| Crystal | Space group | System | Theory | Remark | Result |
|---|---|---|---|---|---|
| trigonal Al₄ZrC₄ | P3̄m1 | -3% [11̄00] uniaxial strain, lateral dimensions fixed | GGA-PBE | - | density of states within about 0.4 eV of the Fermi energy 0.118 states/eV per atom; E(ε) − E(0) 12.37 meV atom⁻¹; uniaxial stress σ (positive in tension) -11.09 GPa |
| monoclinic Hg₄Cr₂As₃I₃ | Pm | - | GGA-PBEsol | - | density of states within about 0.4 eV of the Fermi energy 0.242 states/eV per atom; spin polarization near E_F 69.81 %; highest spin moment of any atom 3.774 μB |
| hexagonal Ti₃C₂Cr | P6₃/mmc | - | r²SCAN | - | density of states within about 0.4 eV of the Fermi energy 0.425 states/eV per atom; spin polarization near E_F 15.56 %; highest spin moment of any atom 2.862 μB |
| monoclinic PtSSe | Cm | P3m1 ordering | PBE+D3(BJ) | doubtful | density of states within about 0.4 eV of the Fermi energy 0.188 states/eV per atom |
| trigonal TiNbVN₃ | P3m1 | - | GGA-PBE | - | density of states within about 0.4 eV of the Fermi energy 0.462 states/eV per atom |
| CaMg4Y | P-6m2 | -1.6% biaxial strain in the (0001) plane | GGA-PBEsol | - | density of states within about 0.4 eV of the Fermi energy 0.831 states/eV per atom; E(ε) − E(0) 3.533 meV atom⁻¹; mean in-plane stress σ_∥ (positive = tensile) -1.357 GPa |
| orthorhombic TiNiAl | Amm2 | +1% [010] uniaxial strain | DFT-LDA | - | density of states within about 0.4 eV of the Fermi energy 1.005 states/eV per atom; spin polarization near E_F 5.12 %; highest spin moment of any atom 0.329 μB; E(ε) − E(0) 0.950 meV atom⁻¹; uniaxial stress σ (positive in tension) 2.502 GPa |
| orthorhombic HfTa₂TiO₈ | Cmm2 | - | GGA-PBEsol | - | density of states within about 0.4 eV of the Fermi energy 0.443 states/eV per atom; spin polarization near E_F 43.07 %; highest spin moment of any atom 0.812 μB |
| GeSi3C3Sn | P3m1 | +1% biaxial strain in the (0001) plane | DFT-LDA | - | density of states within about 0.4 eV of the Fermi energy 0.143 states/eV per atom |
| MgCo6Ge3Si3 | P-6m2 | at 6 GPa | GGA-PBEsol | - | density of states within about 0.4 eV of the Fermi energy 0.523 states/eV per atom |
| orthorhombic HfNb₂TiO₈ | Cmm2 | - | GGA-PBEsol | doubtful | density of states within about 0.4 eV of the Fermi energy 0.474 states/eV per atom; spin polarization near E_F 37.98 % |
| FeZnO2 | C2/m | on the lattice of FeNiO2 | revPBE | doubtful | density of states within about 0.4 eV of the Fermi energy 0.550 states/eV per atom |